Calculated properties

Compound & Space group & System & Functional & Result \\
\hline
rhombohedral Ba$_2$ClP & #166 & holes in the valence band & HSE06 + SOC & S at carrier concentration 1e+18 cm⁻³ and T = 900 K 862 μV K⁻¹; S at carrier concentration 1e+19 cm⁻³ and T = 900 K 665 μV K⁻¹; S at carrier concentration 1e+20 cm⁻³ and T = 900 K 467 μV K⁻¹; S at carrier concentration 1e+21 cm⁻³ and T = 900 K 271 μV K⁻¹ \\
tetragonal NiRuSb$_2$Zr$_2$ & #122 & - & DFT (r2SCAN) & optical permittivity ε$_{opt}$ 17.5; lattice contribution to the permittivity ε$_{latt}$ 7.88; refractive index (RI) 4.18; Δn 0.005; reflectance in the transparent region below the gap 0.377; electronic dipole polarizability 24.2 Å³ per formula unit \\